Compound & Space group & Case & Theory & Result & experiment \\
\hline
Ni3IrV3Si5 & R3m & - & DFT-PBEsol & net moment 0.08 μB per atom & - \\
KSbCl4 & C2/m & - & rev-vdW-DF2 & lowest optical phonon at the zone centre (negative if imaginary) -85.09 cm⁻¹ & - \\
CdPbF4 & P4/mmm & at 20 GPa & mBEEF & volume 13.2 Å³ per atom & - \\
MoPt3Cu2 & P4/mmm & +1% biaxial strain in the (001) plane, other dimensions held & DFT-PBEsol & density of states within about 0.2 eV of the Fermi level 0.616 states/eV per atom; energy relative to the unstrained cell 3.784 meV/atom; mean in-plane stress, positive in tension 5.190 GPa & - \\
anticotunnite lithium oxide & - & -1.5% uniaxial strain along [001] & DFT-HSE06 & lattice constant a 5.061 Å; lattice constant b 3.091 Å; lattice constant c 5.727 Å; density 2.215 g/cm³; mean distance to the nearest neighbour 1.927 Å; shortest distance from O to its first shell of neighbours 1.925 Å & unstrained Li2O (Fm-3m): density 2.013 g/cm³ (given as specific gravity) \\
NiAs-type magnesium telluride & P6_3/mmc & +4.5% biaxial strain in the (0001) plane & TASK & hole mass (harmonic mean over directions) 0.374 m_e & - \\
Zn3Pd2 & P-3m1 & - & BEEF-vdW & volume 17.0 Å³ per atom & - \\
BiMgKBr6 & P312 & at 3 GPa & SCAN0 & calculated smallest direct gap 5.114 eV & - \\